According to r²SCAN, NaHSe (Cc) has an atomic volume of 25.0 Å³/atom. According to PET-MAD-S 1.6+D3(BJ) (machine-learned potential), triclinic Zn<sub>3</sub>MgCd<sub>2</sub>S<sub>2</sub>Se<sub>4</sub> (#1) has a ΔE<sub>f</sub> of -0.97 eV/atom. According to AM05, orthorhombic Al<sub>2</sub>SrTe<sub>2</sub>Se<sub>2</sub> (#30) has a ΔE<sub>f</sub> of -1.00 eV/atom. At the PBEsol level, Nb3Rh (Pm-3n) (+1% uniaxial strain along [110], other dimensions held) (remark: without LO-TO splitting) shows a highest-frequency Γ mode without LO–TO splitting of 280 1/cm. According to GFN1-xTB (tight binding), rhombohedral TiSi<sub>5</sub>C<sub>6</sub> (#146) has a hole effective mass (harmonic mean over directions) of 3.465 m_e, a shear modulus (VRH average) of 99.57 GPa, a Hill Young's modulus E<sub>H</sub> of 253.4 GPa, an elastic tensor component C<sub>11</sub> of 327.7 GPa and an elastic tensor component C<sub>12</sub> of 125.8 GPa. At the r²SCAN level, tetragonal AgRhHf<sub>4</sub> (#123) shows an a-axis lattice constant of 3.234 Å, a c of 11.24 Å, a ρ of 13.07 g/cm^3, a mean NN distance of 2.910 Å and a mean Ag–neighbor distance (12 nearest neighbors) of 3.079 Å. At the r²SCAN level, tetragonal In<sub>2</sub>CuTi<sub>2</sub>Zr (#139) shows a ρ of 7.246 g/cm^3, a mean NN distance of 2.872 Å, an a-axis lattice constant of 4.236 Å, a c of 24.53 Å and a mean distance between the copper site and the 12 closest atoms of 2.837 Å. At the PBEsol level, orthorhombic CoMn (#51) shows an atomic volume of 10.1 Å³/atom.